tetragonal Mg2N3Nb (P42/mnm) | DD-r2SCANH with spin-orbit coupling | excess of the least direct gap over the band gap by DD-r2SCANH: 0.05 eV